Within HSE, tetragonal Co5Fe7Ni2 (P4/mmm, tetragonal) is found to have a formation energy per atom of -0.37 eV per atom. tetragonal LaMgPt (P4/nmm, tetragonal) was studied in r²SCAN, where its formation energy per atom equals -0.93 eV per atom. Within HSE, rhombohedral Co4Cu3HgS8 (R-3m, rhombohedral) (remark: doubtful: it includes the strain energy of another functional's geometry) is found to have a formation energy per atom of -0.39 eV per atom. tetragonal Ag2AlFe2Ga3Rh8 (I4/mmm, tetragonal) was studied in PET-OMat-S (machine-learned potential), where its formation energy per atom equals -0.35 eV per atom. tetragonal AgSe2Y (P-421m, tetragonal) was studied in rSCAN (remark: doubtful: it includes the strain energy of another functional's geometry), where its formation energy per atom equals -1.44 eV per atom. orthorhombic EuIn2 (Imma, orthorhombic) was studied in HSE, where its formation energy per atom equals -0.55 eV per atom. Within r²SCAN, orthorhombic Ag4SSr2Te3 (Amm2, orthorhombic) is found to have a formation energy per atom of -0.82 eV per atom. monoclinic BiO7SbSi2 (C2, monoclinic) was studied in SevenNet-0+D3(BJ) (machine-learned potential), where its formation energy per atom equals -2.17 eV per atom. hexagonal CaIn2LaRh4 (P-6m2, hexagonal) was studied in r²SCAN, where its formation energy per atom equals -0.53 eV per atom. orthorhombic Hf2IrO8W (Cmm2, orthorhombic) was studied in HSE (remark: doubtful: it includes the strain energy of another functional's geometry), where its formation energy per atom equals -2.44 eV per atom. Within GGA-PBEsol, MnFe5CoGe (Pm) is found to have a formation energy per atom of -0.04 eV per atom. trigonal Co7Cu3 (P3m1, trigonal) was studied in r²SCAN (remark: doubtful: it includes the strain energy of another functional's geometry), where its formation energy per atom equals 0.05 eV per atom. tetragonal Nb2Rh3Zn (P4/mmm, tetragonal) was studied in GGA-PBEsol, where its formation energy per atom equals -0.44 eV per atom. Within r²SCAN, tetragonal AgAu3Rh2Zn6 (I4mm, tetragonal) is found to have a formation energy per atom of -0.30 eV per atom. cubic AgBC4P4 (P-43m, cubic) was studied in HSE, where its formation energy per atom equals 1.00 eV per atom. rhombohedral Ge2IrNi6RuSi6 (R3, rhombohedral) was studied in DFT-LDA (remark: doubtful: it includes the strain energy of another functional's geometry), where its formation energy per atom equals -0.48 eV per atom. Within r²SCAN, monoclinic Ge2NiPd (P21/m, monoclinic) is found to have a formation energy per atom of -0.33 eV per atom. Within PET-OMat-S (machine-learned potential), triclinic BCoNi2 (P1, triclinic) (remark: doubtful: the cells may differ in a second way, such as a distortion that only some of them made, so their differences needn't come from the stated change) is found to have a formation energy per atom of -0.17 eV per atom. tetragonal FeMgSc2 (P4/mmm, tetragonal) was studied in MACE-MPA-0 (machine-learned potential), where its formation energy per atom equals -0.12 eV per atom. A nanosheet of orthorhombic Se4SnZr (Imm2, orthorhombic) (1 layer thick) was studied in vdW-DF2, where its formation energy per atom equals -0.76 eV per atom. tetragonal Cu2S4V (P-42m, tetragonal) was studied in DFT-LDA (remark: doubtful: it includes the strain energy of another functional's geometry), where its formation energy per atom equals -0.58 eV per atom. orthorhombic CdSe3TeZn3 (Imm2, orthorhombic) was studied in PET-OMat-S (machine-learned potential), where its formation energy per atom equals -0.61 eV per atom. Within BEEF-vdW, trigonal Se2TeZn3 (P31m, trigonal) (remark: doubtful: it includes the strain energy of another functional's geometry) is found to have a formation energy per atom of -0.60 eV per atom. Within HSE, monoclinic PdPtSe2Te2 (P21/c, monoclinic) (remark: doubtful: it includes the strain energy of another functional's geometry) is found to have a formation energy per atom of -0.26 eV per atom.